freestanding (101)-oriented Hf0.5Zr0.5O2 thin film 8 cation layers thick, cut from the ferroelectric orthorhombic Pca2_1 phase, P ∥ c, alternating Hf/Zr planes, ε_biaxial = +3%, clean
functional: HSE06 on r²SCAN+rVV10 geometries
remark: not checked against measurements; it may have no barrier to the lower form; only metastable; the k-mesh can miss a band edge
electron affinity (from the bulk band edge, polarization's positive face): 0.95 eV
electron affinity (from the bulk band edge, polarization's negative face): 2.10 eV

amorphous Ga2O3 (a-Ga2O3), Ga atom (bonded to 5 O; 3.44 Å from the defect) at an O vacancy holding two H (charge 0; as two H on metals; the missing O was bonded to 3 Ga; nearest metals Ga at 1.8 Å, Ga at 1.8 Å, Ga at 2.5 Å, Ga at 3.1 Å and Ga at 3.5 Å)
functional: r2SCAN
remark: not checked against measurements; a learned potential made the glass; with the core hole its sign may differ
initial-state Ga 1s binding-energy shift (relative to its element's mean in the defect-free film): -0.17 eV
initial-state Ga 1s binding-energy shift (relative to the same atom without the defect): 0.07 eV

intermediate in the aqueous cleavage of the Ti-N bond of TiF3-NH2 (a cluster model of the oxidised surface of a nitride of Ti) by HF with H3O⁺, 3 further explicit waters, etchant at 1 mol/L, its parts already together, a path on which the metal first binds the new group; at this point: with the bond whole and a new group other than water on the metal
functional: B3LYP-D4/C-PCM
Ti-N distance (bond to the leaving group): 2.199 Å
Ti-O distance (new bond): 2.111 Å
angle between the new bond and the bond to the leaving group: 86 degrees

monoclinic hafnium(IV) oxide, vanadium at the hafnium position
functional: DD-RSH-CAM
remark: less sure for a partly filled d or f shell; this method missed its lab check
transition level above valence band (+1/0): 1.76 eV
transition level below conduction band (+1/0): 5.02 eV
transition level above valence band (0/-1): 2.56 eV
transition level below conduction band (0/-1): 4.22 eV
transition level above valence band (-1/-2): 5.26 eV
transition level below conduction band (-1/-2): 1.52 eV

non-crystalline Si2N2O, reaction Si-O + HF → Si-F + H-O of one molecule with one Si-O bond, at the transition state for one 1.63 Å bond selected for low TS energy, attacked Si coordinated to 3 O and 1 N, leaving O to 2 Si at 120° to that bond
functional: r²SCAN+rVV10
remark: a learned potential made the glass; the attacked bond doesn't fully break
Bader charge of the attacked Si: 3.20 e
Bader charge of the leaving O: -1.59 e
Bader charge of the molecule's F: -0.79 e
Bader charge of the transferred H: 0.71 e

slab of Si(111) whose top-layer atoms are each capped with one H, etch step (*Si)SiCl3 + H2O(g) → *SiH + SiCl3(OH)(g) (H2O breaking the last Si-Si back bond), simulation cell of 1.15 nm²
functional: r²SCAN+rVV10
remark: its k-points omit Γ, so the gap may be too wide
highest occupied level of the slab (before the step, relative to vacuum): -5.36 eV
lowest unoccupied level of the slab (before the step, relative to vacuum): -3.93 eV
highest occupied level of the slab (after the step, with any gaseous product gone, relative to vacuum): -5.05 eV

the gas-phase dissociative electron attachment e⁻ + Cu(acac)(SMe2) → Cu(SMe2) + acac⁻, acac: acetylacetonato
functional: ωB97M-V//ωB97X-D3(BJ)
remark: not checked against measurements
thermochemical threshold energy at 0 K: 1.46 eV

stacking fault on (0 0 1) with displacement vector 1/4[1 1 0] in C54 TiSi2, axis convention a < b < c
functional: r2SCAN
excess volume per area: 0.09 Å
shortest Si-Si distance: 2.51 Å
shortest Si-Ti distance: 2.54 Å
shortest Ti-Ti distance: 3.18 Å